Calculated properties

## aqueous reaction of HF2⁻ and NH4⁺ with Si(NH2)3-NHSiH3 (a model cluster for Si3N4) that breaks the Si–N bond, 3 extra explicit H2O, [preassociated etchant] = 1 M, associative mechanism
r²SCAN-D4/SMD//B3LYP-D4 results
remark: this method missed its lab check
Gibbs energy of the reactant complex relative to the separated reactants (25 °C): -0.3 kJ/mol
Gibbs energy of the first transition state relative to the separated reactants (Si-F forms, 25 °C): 10.3 kJ/mol
Gibbs energy of the first intermediate relative to the separated reactants (adduct, 25 °C): -42.5 kJ/mol
Gibbs energy of the second intermediate relative to the separated reactants (adduct, 25 °C): -14.6 kJ/mol
Gibbs energy of the third transition state relative to the separated reactants (H transfer, 25 °C): -4.0 kJ/mol
Gibbs energy of the third intermediate relative to the separated reactants (adduct, 25 °C): -1.6 kJ/mol

## reaction of F⁻(aq) with the low-k SiOCH model cluster Si(OSiH3)3-CH3 that breaks the Si–C bond, explicit solvation by 3 further H2O, 1 mol dm⁻³ etchant, by an associative mechanism
DLPNO-CCSD(T)/CBS//B3LYP-D4 plus ωB97M-V/SMD solvation results
remark: this method missed its lab check
Gibbs energy of the reactant complex relative to the separated reactants (25 °C): 47.3 kJ/mol
Gibbs energy of the first transition state relative to the separated reactants (Si-F forms, 25 °C): 64.1 kJ/mol
Gibbs energy of the intermediate relative to the separated reactants (adduct, 25 °C): 53.1 kJ/mol
Gibbs energy of the second transition state relative to the separated reactants (Si-O forms, Si-C breaks and H transfer, 25 °C): 202.9 kJ/mol
Gibbs energy of the product complex relative to the separated reactants (25 °C): -56.4 kJ/mol

## aqueous cleavage of the Si-O bond of SiF-O at a corner of the cage Si4O6, whose other corners bear H (a cluster model of SiO2) by HF, explicit solvation by 3 further H2O, 1 mol dm⁻³ etchant, by an associative mechanism
LC-ωPBE-D3(BJ)/SMD//B3LYP-D4 results
remark: this method missed its lab check
Gibbs energy of the reactant complex relative to the separated reactants (25 °C): 28.8 kJ/mol
Gibbs energy of the first transition state relative to the separated reactants (Si-F forms and H transfer, 25 °C): 38.8 kJ/mol
Gibbs energy of the intermediate relative to the separated reactants (adduct, 25 °C): 5.2 kJ/mol
Gibbs energy of the second transition state relative to the separated reactants (Si-O breaks and H transfer, 25 °C): 7.3 kJ/mol
Gibbs energy of the product complex relative to the separated reactants (25 °C): -51.2 kJ/mol

## Si-Si oxidation in SiH2(SiH3)-SiH3 (Si cluster model) by aqueous H2O2 + NH3, nonconcerted oxidation, 3 additional explicit H₂O, 1 M preformed etchant complex
ωB97M-V/SMD//B3LYP-D4 results
remark: this method missed its lab check
Gibbs energy of the reactant complex relative to the separated reactants (25 °C): 28.0 kJ/mol
Gibbs energy of the first transition state relative to the separated reactants (Si-O forms and H transfer, 25 °C): 63.2 kJ/mol
Gibbs energy of the intermediate relative to the separated reactants (adduct, 25 °C): 56.9 kJ/mol
Gibbs energy of the second transition state relative to the separated reactants (Si-O forms, Si-Si breaks and O-O breaks, 25 °C): 86.0 kJ/mol
Gibbs energy of the product complex relative to the separated reactants (25 °C): -461.4 kJ/mol

## the aqueous oxidation of the Ge-Si bond of GeH(SiH3)2-SiH3 (a cluster model of SiGe) by peracetic acid, 3 further explicit waters, etchant at 1 mol/L, one-step oxidation
LC-ωPBE-D3(BJ)/SMD//B3LYP-D4 results
remark: this method missed its lab check
Gibbs energy of the reactant complex relative to the separated reactants (25 °C): 18.6 kJ/mol
Gibbs energy of the transition state relative to the separated reactants (Ge-O forms, Si-O forms, Ge-Si breaks, O-O breaks and H transfer, 25 °C): 130.3 kJ/mol
Gibbs energy of the product complex relative to the separated reactants (25 °C): -389.0 kJ/mol

## aqueous cleavage of the Si-O bond of Si(CH2NH2)(OH)2-OSiH3 (a cluster model of a low-k film or a silane's monolayer) by HF, explicit solvation by 3 further H2O, 1 mol dm⁻³ etchant, by an associative mechanism
r²SCAN-D4/SMD//B3LYP-D4 results
remark: this method missed its lab check
Gibbs energy of the reactant complex relative to the separated reactants (25 °C): -58.2 kJ/mol
Gibbs energy of the first transition state relative to the separated reactants (Si-F forms, 25 °C): -27.0 kJ/mol
Gibbs energy of the intermediate relative to the separated reactants (adduct, 25 °C): -42.7 kJ/mol
Gibbs energy of the second transition state relative to the separated reactants (Si-O breaks, 25 °C): -10.0 kJ/mol
Gibbs energy of the product complex relative to the separated reactants (25 °C): -41.9 kJ/mol

## aqueous cleavage of the Sn-O bond of Sn(OH)3-OZn(OH)(H2O)2 (a cluster model of an oxide of In, Ga, Zn or Sn, such as IGZO or ITO) by HF2⁻, pathway with the entering group first bound to the metal, at 1 M etchant with 3 more explicit waters
r²SCAN-D4/SMD//B3LYP-D4 results
remark: this method missed its lab check; includes the metal's uptake of water; the metal may hold too few waters; forms with a further bridge, which can be much lower, were left out
Gibbs energy of the reactant complex relative to the separated reactants (25 °C): -89.8 kJ/mol
Gibbs energy of the first transition state relative to the separated reactants (Sn-F forms, 25 °C): -78.3 kJ/mol
Gibbs energy of the first intermediate relative to the separated reactants (with the bond whole and a new group other than water on the metal, 25 °C): -129.9 kJ/mol
Gibbs energy of the second intermediate relative to the separated reactants (with the bond whole and a new group other than water on the metal, 25 °C): -92.4 kJ/mol
Gibbs energy of the third transition state relative to the separated reactants (Sn-O breaks, 25 °C): -81.5 kJ/mol
Gibbs energy of the product complex relative to the separated reactants (25 °C): -129.3 kJ/mol

## H2SO4 attack on a Ga(OH)2(H2O)-OGa(OH)2(H2O) cluster representing Ga2O3 with Ga–O bond rupture in aqueous medium, pathway with the new ligand coordinating to the metal first, 3 additional explicit waters, preformed etchant complex at 1 mol/L
LC-ωPBE-D3(BJ)/SMD//B3LYP-D4 results
remark: this method missed its lab check; includes the metal's uptake of water; the metal may hold too few waters; forms with a further bridge, which can be much lower, were left out
Gibbs energy of the reactant complex relative to the separated reactants (25 °C): -35.7 kJ/mol
Gibbs energy of the first transition state relative to the separated reactants (Ga-O forms, 25 °C): -12.7 kJ/mol
Gibbs energy of the intermediate relative to the separated reactants (with the bond whole and a new group other than water on the metal, 25 °C): -61.0 kJ/mol
Gibbs energy of the second transition state relative to the separated reactants (Ga-O breaks, 25 °C): -3.2 kJ/mol
Gibbs energy of the product complex relative to the separated reactants (25 °C): -38.2 kJ/mol

## aqueous cleavage of the Ga-O bond of [Ga(OH)3-OSi(OH)3]⁻ (a cluster model of a silicate of Ga) by acid hydrolysis with H3O⁺, reactants plus 3 explicit H2O, etchant conc. 1 M, hydrolysis route
PBE0-D3(BJ)/SMD//B3LYP-D4 results
remark: this method missed its lab check; includes the metal's uptake of water; the metal may hold too few waters; forms with a further bridge, which can be much lower, were left out
Gibbs energy of the reactant complex relative to the separated reactants (25 °C): -31.6 kJ/mol
Gibbs energy of the transition state relative to the separated reactants (Ga-O breaks, 25 °C): 4.7 kJ/mol
Gibbs energy of the product complex relative to the separated reactants (25 °C): -15.2 kJ/mol

## HF attack on a Si(NH2)3-CH2SiH3 cluster representing SiCN with Si–C bond rupture in aqueous medium, explicit solvation by 3 further H2O, 1 mol dm⁻³ etchant, by an associative mechanism
PBE0-D3(BJ)/SMD//B3LYP-D4 results
remark: this method missed its lab check
Gibbs energy of the reactant complex relative to the separated reactants (25 °C): -10.7 kJ/mol
Gibbs energy of the first transition state relative to the separated reactants (Si-F forms, 25 °C): 12.0 kJ/mol
Gibbs energy of the first intermediate relative to the separated reactants (adduct, 25 °C): -43.1 kJ/mol
Gibbs energy of the second transition state relative to the separated reactants (Si-O forms and H transfer, 25 °C): 39.4 kJ/mol
Gibbs energy of the second intermediate relative to the separated reactants (adduct, 25 °C): -36.8 kJ/mol
Gibbs energy of the third transition state relative to the separated reactants (Si-C breaks and H transfer, 25 °C): 72.0 kJ/mol

## Si–N bond cleavage by aqueous OH⁻ in the silicon nitride cluster model Si(OH)2F-NHSiH3, explicit solvation by 3 further H2O, 1 mol dm⁻³ etchant, by an associative mechanism
ωB97M-V/C-PCM//B3LYP-D4 results
remark: this method missed its lab check
Gibbs energy of the reactant complex relative to the separated reactants (25 °C): -22.8 kJ/mol
Gibbs energy of the first transition state relative to the separated reactants (Si-O forms and 2 H transfers, 25 °C): 19.2 kJ/mol
Gibbs energy of the first intermediate relative to the separated reactants (adduct, 25 °C): -23.8 kJ/mol
Gibbs energy of the second transition state relative to the separated reactants (H transfer, 25 °C): 13.3 kJ/mol
Gibbs energy of the second intermediate relative to the separated reactants (adduct, 25 °C): 8.3 kJ/mol
Gibbs energy of the third intermediate relative to the separated reactants (adduct, 25 °C): -6.1 kJ/mol

## splitting of GeH3-OH at its Ge-O bond by HF with water as the solvent, explicit solvation by 3 further H2O, 1 mol dm⁻³ etchant, by an associative mechanism
ωB97M-V/C-PCM//B3LYP-D4 results
remark: this method missed its lab check
Gibbs energy of the reactant complex relative to the separated reactants (25 °C): 14.6 kJ/mol
Gibbs energy of the first intermediate relative to the separated reactants (adduct, 25 °C): 69.4 kJ/mol
Gibbs energy of the second intermediate relative to the separated reactants (adduct, 25 °C): 2.2 kJ/mol
Gibbs energy of the product complex relative to the separated reactants (25 °C): 3.2 kJ/mol

## the aqueous oxidation of the Ge-Ge bond of GeH3-GeH3 (a cluster model of germanium) by peracetic acid, 3 further explicit waters, etchant at 1 mol/L, one-step oxidation
PBE0-D3(BJ)/SMD//B3LYP-D4 results
remark: this method missed its lab check
Gibbs energy of the reactant complex relative to the separated reactants (25 °C): 22.2 kJ/mol
Gibbs energy of the transition state relative to the separated reactants (2 Ge-O bonds form, Ge-Ge breaks and O-O breaks, 25 °C): 133.3 kJ/mol
Gibbs energy of the product complex relative to the separated reactants (25 °C): -320.5 kJ/mol

## the aqueous cleavage of the Si-Si bond of Si(OSiH3)2(SiH3)-SiH3 (a cluster model of silicon under its native oxide) by F⁻, 3 further explicit waters, etchant at 1 mol/L, associative path
ωB97M-V/SMD//B3LYP-D4 results
remark: this method missed its lab check
Gibbs energy of the reactant complex relative to the separated reactants (25 °C): 24.8 kJ/mol
Gibbs energy of the first intermediate relative to the separated reactants (adduct, 25 °C): 25.1 kJ/mol
Gibbs energy of the second transition state relative to the separated reactants (Si-Si breaks, 25 °C): 46.4 kJ/mol
Gibbs energy of the second intermediate relative to the separated reactants (with the bond broken and a new group on the center, 25 °C): 38.9 kJ/mol
Gibbs energy of the third transition state relative to the separated reactants (H transfer, 25 °C): 58.6 kJ/mol
Gibbs energy of the product complex relative to the separated reactants (25 °C): -93.0 kJ/mol

## aqueous cleavage of the Si-O bond of Si(CH(CH3)2)(OH)2-OSiH3 (a cluster model of a low-k film or a silane's monolayer) by HF with H3O⁺, 3 extra explicit H2O, [preassociated etchant] = 1 M, associative mechanism
PBE0-D3(BJ)/SMD//B3LYP-D4 results
remark: this method missed its lab check
Gibbs energy of the reactant complex relative to the separated reactants (25 °C): 23.4 kJ/mol
Gibbs energy of the first transition state relative to the separated reactants (Si-F forms and 2 H transfers, 25 °C): 71.9 kJ/mol
Gibbs energy of the first intermediate relative to the separated reactants (adduct, 25 °C): 33.1 kJ/mol
Gibbs energy of the second transition state relative to the separated reactants (H transfer, 25 °C): 55.9 kJ/mol
Gibbs energy of the second intermediate relative to the separated reactants (adduct, 25 °C): 56.9 kJ/mol
Gibbs energy of the third transition state relative to the separated reactants (H transfer, 25 °C): 56.8 kJ/mol

## Si–N bond rupture upon HF attack on the silicon nitride model compound Si(NH2)3-NHSiH3 in aqueous media, explicit solvation by 3 further H2O, 1 mol dm⁻³ etchant, by an associative mechanism
LC-ωPBE-D3(BJ)/SMD//B3LYP-D4 results
remark: this method missed its lab check
Gibbs energy of the reactant complex relative to the separated reactants (25 °C): -1.6 kJ/mol
Gibbs energy of the first transition state relative to the separated reactants (Si-F forms, 25 °C): 8.5 kJ/mol
Gibbs energy of the first intermediate relative to the separated reactants (adduct, 25 °C): -51.2 kJ/mol
Gibbs energy of the second intermediate relative to the separated reactants (adduct, 25 °C): 3.5 kJ/mol
Gibbs energy of the third transition state relative to the separated reactants (H transfer, 25 °C): 6.8 kJ/mol
Gibbs energy of the third intermediate relative to the separated reactants (adduct, 25 °C): -7.8 kJ/mol